DFT results

At the HSE06 hybrid DFT level, a complex of an O vacancy and La at the Hf position in monoclinic hafnium oxide (charge +2, spin 1/2, on the O site with 3 Hf at a mean 2.08 Å, about C1 symmetry, nucleus: O with 3 Hf at 2.04 to 2.14 Å, 2.77 Å from the atom with the most spin) shows a principal component of A(¹⁷O) with the smallest absolute value of 0.16 MHz, an intermediate-magnitude principal value of the ¹⁷O hyperfine tensor of 0.40 MHz, a largest-magnitude principal value of the ¹⁷O hyperfine tensor of -19.6 MHz and a core contribution to the ¹⁷O Fermi contact term of 5.48 MHz.
According to HSE06 hybrid DFT, Ga on Si's site in α-quartz SiO2 (P3221) (charge 0, spin 1/2, about C1 symmetry, nucleus: O with 2 Si at 1.59 to 1.63 Å, 2.54 Å from the atom with the most spin) (remark: HSE06, which gave the structure, may spread the hole too far) has a principal component of A(¹⁷O) with the smallest absolute value of 10.1 MHz, an intermediate-magnitude principal value of the ¹⁷O hyperfine tensor of 10.3 MHz, a largest-magnitude principal value of the ¹⁷O hyperfine tensor of -31.9 MHz and a core contribution to the ¹⁷O Fermi contact term of 11.6 MHz.
According to HSE06 hybrid DFT, a complex of a Zn vacancy and In at the Zn position in B4 zinc oxide (charge +1, spin 1, about Cs symmetry, nucleus: O with 4 Zn at 1.96 to 1.98 Å, 3.02 Å from the atom with the most spin, mean of 2 alike) has a principal component of A(¹⁷O) with the smallest absolute value of 0.84 MHz, an intermediate-magnitude principal value of the ¹⁷O hyperfine tensor of 0.88 MHz, a largest-magnitude principal value of the ¹⁷O hyperfine tensor of -7.42 MHz and a core contribution to the ¹⁷O Fermi contact term of 2.28 MHz.
According to HSE06 hybrid DFT, Fe at the Ga position in monoclinic IGZO (P2/m) (Ga and Zn ordered in rows, charge +1, spin 2, about Cs symmetry, nucleus: O with 1 Fe at 1.83 Å and 2 Zn at 2.00 Å, 1.83 Å from the atom with the most spin) has a principal component of A(¹⁷O) with the smallest absolute value of -10.6 MHz, an intermediate-magnitude principal value of the ¹⁷O hyperfine tensor of -13.7 MHz, a largest-magnitude principal value of the ¹⁷O hyperfine tensor of -14.1 MHz and a core contribution to the ¹⁷O Fermi contact term of 5.32 MHz.
At the HSE06 hybrid DFT level, Cu on Hf's site in HfZrO4 (Pc) (polar orthorhombic phase, Hf and Zr in alternate (001) planes, charge +1, spin 2, about C1 symmetry, nucleus: O with 1 Cu at 1.94 Å and 2 Zr at 2.04 to 2.16 Å, 1.94 Å from the atom with the most spin) (remark: this charge is never the stable one; a lower, rearranged state exists) shows a principal component of A(¹⁷O) with the smallest absolute value of -3.79 MHz, an intermediate-magnitude principal value of the ¹⁷O hyperfine tensor of -4.33 MHz, a largest-magnitude principal value of the ¹⁷O hyperfine tensor of -35.9 MHz and a core contribution to the ¹⁷O Fermi contact term of 9.02 MHz.
According to HSE06 hybrid DFT, Cu at the Al position in alpha-alumina (R-3c) (charge +1, spin 1/2, about C1 symmetry, nucleus: O with 3 Al at 1.88 to 1.98 Å and 1 Cu at 1.99 Å, 1.99 Å from the atom with the most spin) has a principal component of A(¹⁷O) with the smallest absolute value of -10.5 MHz, an intermediate-magnitude principal value of the ¹⁷O hyperfine tensor of -10.9 MHz, a largest-magnitude principal value of the ¹⁷O hyperfine tensor of -104 MHz and a core contribution to the ¹⁷O Fermi contact term of 25.5 MHz.
At the HSE06 hybrid DFT level, Al on Ti's site in anatase TiO2 (I41/amd) (charge +1, spin 1, about Cs symmetry, nucleus: O with 1 Al at 1.98 Å and 2 Ti at 2.10 to 2.28 Å, with the most spin, mean of 2 alike) (remark: a lower, rearranged state exists) shows a principal component of A(¹⁷O) with the smallest absolute value of 39.5 MHz, an intermediate-magnitude principal value of the ¹⁷O hyperfine tensor of 40.3 MHz, a largest-magnitude principal value of the ¹⁷O hyperfine tensor of -154 MHz and a core contribution to the ¹⁷O Fermi contact term of 55.5 MHz.